Computed values

monoclinic ScO2 in C2/m, No. 12, under biaxial strain of -2.4% in the (001) plane by r2SCAN+D3(BJ) => CBM effective mass 1.46 m₀
hexagonal WMo2Se6 in P-6m2, No. 187, under biaxial strain of +1.5% in the (0001) plane by rev-vdW-DF2 (remark: doubtful) => CBM effective mass 0.63 m₀
trigonal ordered Mg0.5Hg0.25Cd0.25Se in P31m, No. 157 by DFT (PBEsol) => CBM effective mass 0.08 m₀
Pb2Hf7O16 in R-3, +5.4% shear strain between [1-100] and [0001] by DFT (PBEsol) => CBM effective mass 0.76 m₀
cubic Ne in Im-3m, No. 229, pressure: 2 GPa by rVV10 => CBM effective mass 0.73 m₀; vs lab value: Ne (solid, Fm-3m) at ambient pressure: electron mass = 0.5 m_e (from Wannier series of Xe impurity, impurity exciton spectra)
tetragonal ScAsS4 in I-4, No. 82 by DFT (LDA) => CBM effective mass 1.19 m₀
CsRb2MnO4 in I-42m by DFT (LDA) (remark: doubtful) => CBM effective mass 1.39 m₀
Na3PSe4 in Pmn21 by HLE17 => CBM effective mass 0.86 m₀
monoclinic C4H6 in C2/m, No. 12 by DFT (LDA) => CBM effective mass 0.91 m₀
tetragonal Li2MoTe4 in I-42m, No. 121 by LMBJ (remark: doubtful: the gap is so narrow that the bands may be inverted) => CBM effective mass 0.41 m₀
trigonal CaZrSeO6 in P312, No. 149, (11-20) in-plane biaxial strain of +1.6%, no out-of-plane cell relaxation by DFT (r2SCAN) => CBM effective mass 0.58 m₀
trigonal CsSnSbBr6 in P312, No. 149 by hybrid DFT (HSE06) => CBM effective mass 0.68 m₀
1T-SnSe2, under biaxial strain of +0.75% in the (10-10) plane by HSE06+D3 => CBM effective mass 0.37 m₀; vs lab value: unstrained SnSe2 (trigonal, P-3m1): electron mass = 0.4 m_e
hexagonal BI3 in P6_3/m, No. 176, pressure: 4 GPa by r2SCAN+D3(BJ) => CBM effective mass 0.87 m₀
orthorhombic SrPtH4 in Immm, No. 71, shear strain of +3.38% between the [001] and [100] directions by DFT (PBEsol) => CBM effective mass 0.26 m₀
Sc2Y2GaN5 in R-3m by DFT (PBEsol) (remark: doubtful: the gap is so narrow that the bands may be inverted) => CBM effective mass 0.25 m₀